[MACE-MPA-0 (machine-learned potential)] ruthenium zirconium niobium nitride (RuZrNbN₂) [R3m], -2% uniaxial strain parallel to [0001]: energy relative to the unstrained cell = 3.861 meV/atom, uniaxial stress, positive in tension = -4.918 GPa
[r2SCAN+rVV10] N-niobium(V) oxide, (100) in-plane biaxial strain of +1.5%: energy relative to the unstrained cell = 5.072 meV/atom, mean in-plane stress, positive in tension = 3.843 GPa
[r2SCAN] HgNa₂S₂SnTe₂ [Fmm2], +1.5% uniaxial strain parallel to [001]: energy relative to the unstrained cell = 0.492 meV/atom, uniaxial stress, positive in tension = 0.330 GPa
[PET-OMat-S (machine-learned potential)] Pd6CuAuIn2 [P-1], -1.6% biaxial strain in the (001) plane: energy relative to the unstrained cell = 6.513 meV/atom, mean in-plane stress, positive in tension = -4.183 GPa